compound & system & method & remark & avg. Bader charge (2 Cd sites, 2.8 Å from defect center) [e] & net Bader charge of one tellurium atom located 3.7 Å from the centre of the defect [e] & net Bader charge of one cadmium atom located 3.7 Å from the centre of the defect [e] & avg. Bader charge (2 Te sites, 3.8 Å from defect center) [e] & avg. Bader charge (2 Te sites, 4.4 Å from defect center) [e] & avg. Bader charge (2 Te sites, 4.8 Å from defect center) [e] \\
\hline
zinc-blende CdTe & pair made of In at the Cd position and a Te monovacancy (In_Cd–V_Te), in the q = -1 charge state & r2SCAN & the vacancy's electrons may be shared out unevenly & 0.37 & -0.63 & 0.57 & -0.63 & -0.61 & -0.61 \\